Calculated properties

DFT (r2SCAN) gives GdScO3 [Pnma] an energy change ΔE on sulphurisation with H2S of -0.60 eV per H₂S.
r2SCAN, for its lowest face predicts that Nb3Ge2 [P4/mbm, No. 127] has a surface energy of 1.73 J m-2 and a WF of 4.20 eV.
DFT (r2SCAN) gives the (321) surface of CdMn7O12 [Im-3] (remark: perhaps lowered by a distortion) a surface energy per unit area of 1.27 J m-2.
hybrid DFT (HSE06) gives LaSbS3 [P212121] a computed lowest direct bandgap of 2.53 eV and a computed electronic band gap Eg with SOC included of 2.01 eV.
DFT (r2SCAN) predicts that Sc2RuPd [P4/mmm] has a net magnetization of 0.00 μB per atom.
r2SCAN+rVV10 gives TbPdIn [P-62m] a formation energy of -0.92 eV/atom.
DFT (r2SCAN) gives Ca2AuZn5 [Cmcm, No. 63] a formation energy of -0.40 eV/atom.
r2SCAN+rVV10 predicts that YTe [P6_3/mmc, No. 194] has a net magnetization of 0.00 μB per atom.
r2SCAN+rVV10 predicts that HoInS2 [R-3m] has a V/N of 24.9 Å^3/atom.
DFT (r2SCAN) predicts that the (041) Er2Co2Sn surface [Cmmm, No. 65] has a WF of 3.66 eV.
DFT (r2SCAN) gives KNaGa2O4 [I-4, No. 82] a modulus of rigidity of 31 GPa and a modulus of elasticity of 81 GPa.
derived from HSE06, and from the study of self-trapping (r2SCAN, with the carrier's self-interaction removed), with any spin-orbit correction gives monoclinic ZnWO4 a computed band gap (including any spin-orbit correction) minus the self-trapped electron level depth of 3.84 eV.
DFT (r2SCAN) predicts that Fe2MnAl [I4/mmm] has a density of 6.35 g/cm^3, an energy relative to competing phases of 85 meV per atom, a cohesive energy of 4.14 eV/atom and a total DOS at the Fermi energy of 0.73 per eV per atom.
hybrid DFT (HSE06) predicts that Na2BaSnS4 [I-42m, No. 121] has a V/N of 26.7 Å^3/atom.
r2SCAN+rVV10 predicts that NbWSeS3 [Pm, No. 6] has a net magnetization of 0.00 μB per atom.
DFT (r2SCAN) predicts that Ca2Hf7O16 [R-3, No. 148] has a modulus of rigidity of 99 GPa and a modulus of elasticity of 254 GPa.
r2SCAN+rVV10, against HSE06's band edges predicts that the point defect Bi_{Se} in Mg4Se3S [R3m, No. 160] has an EC − ED of 2.30 eV, an acceptor ionization energy of 2.25 eV, a depth ΔE of the deepest defect level from the closer of Ec and Ev of 1.44 eV, a defect-related photoluminescence (PL) peak energy of 1.70 eV and a classical carrier capture barrier ΔEb of 1.31 eV.
DFT (r2SCAN) predicts that the point defect S_{i} in Hf3Cu4Si2 [P-62m, No. 189] has a S binding energy (one added atom) of -0.72 eV, a relaxation volume of one S interstitial of 20.2 Å^3 and a change in the cell's net magnetic moment due to a single sulfur interstitial of 0.00 Bohr magnetons.
DFT (r2SCAN) predicts that Nd2Fe15Co2 [R-3m, No. 166] has a V/N of 14.1 Å^3/atom.
DFT (r2SCAN) gives Hf2PbC [P6_3/mmc, No. 194] a modulus of rigidity of 83 GPa and a modulus of elasticity of 207 GPa.
DFT (r2SCAN) gives the (01-18) Tm4N3Se surface [R-3m, No. 166] a WF of 2.09 eV.
r2SCAN+rVV10 predicts that NdCuOTe [P4/nmm] (remark: 4f moments left out) has a net magnetization of 0.00 μB per atom.
DD-r2SCANH with spin-orbit coupling predicts that orthorhombic Al2Mo3O12 has a computed bandgap energy of 7.04 eV.
hybrid DFT (HSE06) gives Mg3CdSe4 [P-43m, No. 215] a computed lowest direct bandgap of 2.99 eV.
HISS predicts that HfSnO4 [Cmmm] has a computed electronic band gap at the HISS level of 5.12 eV and a computed difference between the lowest direct and fundamental band gaps (E_dir − Eg) in HISS of 0.00 eV.
DFT (r2SCAN) gives Ti3NbIn2N2 [P3m1] (remark: the magnetic order is undecided) a site magnetic moment (max.) of 0.06 Bohr magnetons, a magnetization of 0.01 T, a magnitude of the spin polarization at the Fermi level of 1 % and an energy of the lowest non-ferromagnetic order relative to the ferromagnetic state of 1 meV per magnetic atom.
DFT (r2SCAN) gives the (100) Sr3In2P4 surface [Pnnm, No. 58] an ionization potential of 3.21 eV.
DFT (r2SCAN) predicts that Mn2Al13 [P-1, No. 2] has a root-mean-square band velocity at EF of 4.15 10⁵ m/s, a plasma energy along the a direction of 3.15 eV, a plasma frequency along the b axis of 3.54 eV and a plasma energy along the c direction of 3.06 eV.
DFT (r2SCAN) gives WNi12Ga3 [P4/mmm, No. 123] a computed bandgap energy of 0.00 eV.
DFT (r2SCAN) gives the (210) LaZn11 surface [I4_1/amd, No. 141] a surface energy per unit area of 1.13 J m-2.
r2SCAN, against HSE06's band edges gives Bi on Hf's site in Hf7SiO16 [P1] an EC − ED of 4.29 eV, an acceptor ionization energy of 1.82 eV and a depth ΔE of the deepest defect level from the closer of Ec and Ev of 1.82 eV.
DFT (r2SCAN) predicts that HfOsSb [F-43m, No. 216] has a modulus of rigidity of 58 GPa and a modulus of elasticity of 156 GPa.